Simulation summary

* BaCa2Mg2Sn2 (R-3m): r2SCAN+rVV10+SOC electronic DOS in a window of about ±0.4 eV centered on the Fermi energy 0.215 states/eV per atom
* (11-20) YZrB4 surface (P6/mmm), 8.0 Å film: SG4 electron work function 3.21 eV
* Ca5Y3S8 (R-3m), neutral N in an interstitial position (N_i), 32-atom cell, from the pure elements: r2SCAN+SOC (remark: doubtful) formation energy 0.55 eV
* GeAsSe (C2/m), ultrathin sheet, 1 layer: r2SCAN+D3(BJ)-ATM cleaving energy 0.30 J/m²
* LiHTe (Pmc21): DFT (PBEsol) cell parameter a 6.773 angstrom, lattice constant b 4.447 angstrom, c 8.890 angstrom
* La2PdAs2 (P63/mmc), Pt incorporated on the Pd sublattice (Pt_Pd), 1 in 6: OFR2 (remark: doubtful: it includes the strain energy of another functional's geometry) substitution energy -0.17 eV
* Ga4TeSeS2, ultrathin sheet: DFT (PBEsol) (remark: doubtful) E_vac − E_CBM 4.06 eV
* Ga3Bi2SbSe6Te3 (P31m): r2SCAN+D3(BJ) heat of formation -0.35 eV per atom